| crystal | space group | system | functional | result |
|---|---|---|---|---|
| C1 S1 Tl2 V1 | P-6m2 | (11-20)-oriented surface, 5.2 Å film | r²SCAN | highest spin moment of any atom 0.927 μ_B |
| half-Heusler MgCuSn | - | substitutional lithium on the magnesium site, 1 in 8 | MACE-MPA-0 (machine-learned potential) | energy of substitution 0.08 eV |
| C49 TiSi₂ | - | neutral interstitial hydrogen atom, 30-atom cell | GGA-PBE | electronic density of states near the Fermi level (within about 0.4 eV) 0.298 states/eV per atom |
| Cd1 S1 Se1 Zn1 | P3m1 | substitutional gallium on the zinc site, 1 in 9 | HSE | highest spin moment of any atom 0.175 μ_B |